Simulation summary

r²SCAN+rVV10 predicts that Pb2TeI2 (space group P-3m1) has a ρ_calc of 6.74 g/cc, an E_hull (compound itself excluded from the hull) of 8 meV atom⁻¹ and an atomization energy per atom of 2.95 eV/atom. PBE against the same mixture predicts that InBaCsTe3 (space group Cmcm) (compare: mixture) has a PBE decomposition energy E_d (compound minus competing-phase mixture) of 15 meV atom⁻¹. DFT-r2SCAN gives wurtzite-derived BeCN2 a ρ_calc of 3.32 g/cc, an E_hull (compound itself excluded from the hull) of 127 meV atom⁻¹ and an atomization energy per atom of 5.72 eV/atom. DFT-r2SCAN gives Mg3TeO6 (space group R-3) a modulus of rigidity of 77 GPa and an elastic modulus of 194 GPa. PBE-D3(BJ) predicts that AFI-type SiO2 at 355 K and 1 bar has an energy with respect to the quartz polymorph of 9.4 kJ/mol per T. r²SCAN, against HSE06's band edges gives the point defect H_i in AlScBa2Po5 (space group Cmc2_1) a defect donor level below the conduction band edge of 0.55 eV, an acceptor CTL w.r.t. VBM of 0.74 eV, a deepest defect transition level, from the nearer of the VBM and CBM of 0.55 eV and a formation energy of H_i⁺ at the VBM relative to H2 gas of 0.95 eV. LDA predicts that Ge in Si(001) at +1% strain under Br at Δμ = −0.3 eV has a surface energy σ of 0.527 J/m^2, an average surface stress τ_avg of 0.294 N/m, a distance in chemical potential to a phase boundary of 0.83 eV and an energy change upon segregation ΔE_seg of -0.0438 eV. r²SCAN+rVV10 predicts that Bi2Ag3Na3 (space group R-3m) has a ΔH_f of -0.23 eV/atom.